Simulation summary

orthorhombic Pd4Au3Ag2In3(010) surface [Imm2], film 6.3 angstroms in thickness; PBE; mean distance to the nearest neighbour: 2.828 Å; distance between the film's outermost nuclei: 4.168 Å; shortest distance between two atoms: 2.775 Å
SrGa2H2 [P-3m1], neutral Ga vacancy, 40-atom cell; r2SCAN; density of states within about 0.4 eV of the Fermi level: 0.086 states/eV per atom
CSi3 [P3m1], neutral C interstitial, 36-atom cell; r2SCAN+D4; density of states within about 0.4 eV of the Fermi level: 0.162 states/eV per atom
MnP-type platinum monogermanide(001) surface, film 12.1 angstroms in thickness; PBEsol; density of states within about 0.2 eV of the Fermi level: 0.338 states/eV per atom
B3 aluminium phosphide, In incorporated on the Al sublattice (In_Al), 1 in every 16 substituted; HSE06@PBE; theoretical widest gap near the Fermi level: 2.298 eV; theoretical gap between filled and empty levels: 2.298 eV [measured: undoped AlP (F-43m): band gap 2.45 eV (300 K, indirect)]
TiO2 [Pnma], (001) surface, 13.5 Å film; PBEsol; surface energy: 0.79 J/m2 [measured: TiO2 (rutile, P42/mnm): mean surface energy 2.2 J/m² (surface enthalpy)]
ε-Ag3Sn [Pmmn], (100) surface, 9.8 Å film; PET-MAD-S 1.6 (machine-learned potential); surface energy: 0.72 J/m2
orthorhombic Al3P2As(100) surface [Pmn21], film 9.9 angstroms in thickness; r2SCAN+D3(BJ) (remark: doubtful: it includes the strain energy of another functional's geometry); surface energy: 1.11 J/m2
tetragonal AgCuIn4(100) surface [I422], film 6.8 angstroms in thickness; r2SCAN; surface energy: 0.53 J/m2
NbW2Mo3 [Cmm2], (010) surface, 4.5 Å film; PET-OMat-S (machine-learned potential); surface energy: 2.71 J/m2
rhombohedral BiSbSTe2 [R3m], ultrathin sheet, N = 2 layers; PBE+D3 (remark: doubtful); ionization potential: 4.95 eV
monoclinic HfGeSi4N8 [Pm]; PBE; theoretical band gap: 2.84 eV
orthorhombic Hf2Ti2NbN5(010) surface [Imm2], film 4.4 angstroms in thickness; r2SCAN (remark: doubtful: it includes the strain energy of another functional's geometry); surface energy: 1.48 J/m2
monoclinic HfSSe [P21/m]; PBE+D3(BJ); theoretical smallest direct gap: 0.740 eV
Hg2PBr [R3m]; PBEsol; formation energy: -0.16 eV/atom
tetragonal ordered Hf0.5Zr0.5NbO4 [P422], neutral Hf on the Nb site (Hf_Nb), supercell size: 24 atoms; AM05 (remark: doubtful); density of states within about 0.4 eV of the Fermi level: 0.441 states/eV per atom